Simulation summary

r²SCAN+rVV10 predicts that K2SbAs (space group Amm2) has a DOS at EF with SOC of 0.23 per eV per atom.

r²SCAN+rVV10 predicts that RbAu3Se2 (space group P-3m1) has a conduction-band effective mass parallel to the ab plane of 0.34 m_0 and a conduction-band effective mass along c of 0.47 m_0.

r²SCAN+rVV10 predicts that CdMgSe2 (space group R3m) has a mean Mg Bader volume of 6.9 Å³, a mean Cd Bader volume of 21.9 Å³ and a mean Se Bader volume of 40.0 Å³.

r2SCAN meta-GGA gives SnAl2Ag8 (space group C2/m) a Drude plasma frequency of 6.94 eV, a Fermi velocity vF (rms) of 11.1 ×10⁵ m/s, a ρλ of 11.7 ×10⁻¹⁶ Ω m², a min. plasma freq. of 6.82 eV, a largest principal plasma frequency of 7.14 eV and a best-axis ρλ of 11.2 ×10⁻¹⁶ Ω m².

r2SCAN meta-GGA gives NbPd2 (space group I4/mmm) (remark: metallic, and in good metals electrons carry most of the heat) a ratio of bulk modulus to shear modulus of 4.19, a longitudinal speed of sound of 5.09 km s⁻¹, a vt of 2.16 km s⁻¹, a mean sound velocity vm of 2.45 km s⁻¹, a Debye temperature θD of 290 K and a minimum lattice contribution to the thermal conductivity of 0.83 W m⁻¹ K⁻¹.

HSE06 hybrid DFT gives OsCu2CsCl8 (space group C2/m) a calculated electronic band gap of 0.56 eV.

r2SCAN meta-GGA gives Hf2Sb (space group I4/mmm) a shortest Hf–Sb distance of 3.04 Å.

r2SCAN meta-GGA gives AlWV4 (space group Cmmm) a shear modulus of 80.2 GPa, a Young's modulus E of 209 GPa, a Poisson's ratio of 0.30, a mass density of 8.16 g/cm3, a bulk modulus of elasticity of 177 GPa and a universal anisotropic index of 0.20.

r²SCAN+U predicts that PbMn2SnO6 (space group R3) has an electron effective mass m* of 1.30 m_0.

r²SCAN+rVV10 predicts that PdGeSe3 (space group C2/m) has an effective hole mass 16° away from the [101] direction of 0.58 m_0, an effective hole mass 9° away from the [10−1] direction of 1.3 m_0 and a m*h,b of 1.9 m_0.

HSE06 hybrid DFT gives RhFe2Sr3O9 (space group P-3m1) a maximum absolute site-projected moment within Fe spheres of 3.85 Bohr magnetons, a maximum absolute site-projected moment within Rh spheres of 1.41 Bohr magnetons and a maximum absolute site-projected moment within O spheres of 0.24 Bohr magnetons.

r2SCAN meta-GGA predicts that Sc2AuGa2 (space group P4/mbm) has a principal EFG component Vzz at the Sc site of -2.93 ×10²¹ V/m², an EFG asymmetry parameter η at the Sc site of 0.05, a magnitude of e²qQ/h at the Sc site of 15.6 MHz, a frequency of the uppermost Sc NQR line of 3.34 MHz, a principal EFG component Vzz at the Ga site of -6.59 ×10²¹ V/m² and an EFG asymmetry parameter η at the Ga site of 0.13.

HSE06 hybrid DFT predicts that Ba4Po3O10 (space group I4/mmm) has a calculated electronic band gap of 0.27 eV.

r²SCAN+U predicts that CuRb6Si2O8 (space group P-1) has a calculated smallest direct gap of 2.15 eV.

r2SCAN meta-GGA gives La2RuIn (space group Amm2) a mean La Bader volume of 25.9 Å³, a mean Ru Bader volume of 27.3 Å³ and a mean In Bader volume of 32.3 Å³.

r2SCAN meta-GGA predicts that V5MoFe4 (space group P4/mmm) has a CIE 1976 lightness of 78, a CIE 1976 a* coordinate of 0.00, a color parameter b* of 0.00 and a chroma C* of 0.00.

r2SCAN meta-GGA predicts that Zn2TaTi (space group P4/mmm) has a spectral position of the reflectivity minimum of 420 nm and a R at the reflectance dip of 48 %.

r2SCAN meta-GGA predicts that GaSc2As (space group Cmcm) has an imaginary part of the interband dielectric function at 0.5 eV of 21, an imaginary part of the interband dielectric function at 0.75 eV of 9.4, an imaginary part of the interband dielectric function at 1 eV of 12, an imaginary part of the interband dielectric function at 1.25 eV of 13, an imaginary part of the interband dielectric function at 1.5 eV of 15 and an imaginary part of the interband dielectric function at 2 eV of 18.

r2SCAN meta-GGA gives LaNi3Ir2 (space group Cmmm) a DOS at EF with SOC of 0.85 per eV per atom and an atomisation energy per atom including spin-orbit effects of 5.45 eV atom⁻¹.

r2SCAN meta-GGA predicts that SnAlZn2Au4 (space group R-3m) has a hyperbolic bandwidth of 0.00 eV and a ⟨ε2^inter⟩ (800–2500 nm) of 51.

r2SCAN meta-GGA gives Pt2PdSi (space group Cmcm) a DOS at EF with SOC of 0.42 per eV per atom.

r2SCAN meta-GGA predicts that RbScC2O6 (space group C2/c) has a shortest C–O distance of 1.28 Å, a shortest Sc–O distance of 2.06 Å and a shortest Rb–O distance of 2.81 Å.

r2SCAN meta-GGA gives Sr3CaPt2 (space group C2/m) a ρλ along the worst axis of 60.6 ×10⁻¹⁶ Ω m².

r²SCAN+rVV10 gives In5K3Se8 (space group P422) an occupied Se 4p band center relative to the valence band maximum of -1.86 eV.

r2SCAN meta-GGA predicts that Ruddlesden–Popper Ru2Sr3O7 (space group I4/mmm) has a Curie temperature of 336 K, a mean-field ordering temperature of 742 K, a paramagnetic Curie–Weiss temperature of 742 K and a magnon bandwidth W of 463 meV.

In experiments on Fe2Sr2O5 (Pnma), the ordered moment is 4.5 μB (for Fe, 77 K). HSE06 hybrid DFT predicts that Fe2Sr2O5 (space group Ima2) has a maximum absolute site-projected moment within Fe spheres of 3.95 Bohr magnetons and a maximum absolute site-projected moment within O spheres of 0.12 Bohr magnetons.

r2SCAN meta-GGA gives Nb2NiZn (space group P4/mmm) a volume-normalised absorption cross-section of a small spherical particle in water over 400–700 nm of 12 μm²/μm³ and a volume-normalised absorption cross-section of a small spherical particle in water over 700–1350 nm of 5.2 μm²/μm³.

r2SCAN meta-GGA gives ZnCuF5 (space group C2/c) a shear modulus of 29.6 GPa, a Young's modulus E of 79.5 GPa, a Poisson's ratio of 0.34, a mass density of 4.52 g/cm3, a bulk modulus of elasticity of 83.6 GPa and a universal anisotropic index of 4.8.

r2SCAN meta-GGA predicts that Sn3La9C2 (space group P-3m1) has a net magnetization of 0.12 μB per atom.

r²SCAN+rVV10 predicts that AlAuS2 (space group C2/c) has a mean atomic volume of 25.2 A^3/atom.

r2SCAN meta-GGA predicts that Al2MnY (space group Cmcm) has a reflectance at a wavelength of 450 nm of 51 %, a reflectance at a wavelength of 550 nm of 54 %, a reflectance at a wavelength of 633 nm of 57 % and a reflectance at a wavelength of 650 nm of 57 %.

r²SCAN+rVV10 shifted to the HSE06 gap predicts that SnBa2Te3 (space group C2/c) has a calculated absorption onset energy minus bandgap of 0.10 eV, a photon energy at which the direct absorption coefficient reaches 10 μm⁻¹ of 2.42 eV, a direct contribution to the absorption coefficient at 589 nm of 0.00 per μm and a limiting efficiency of a 0.5-micrometre-thick solar cell based on the direct absorption spectrum of 15.5 %.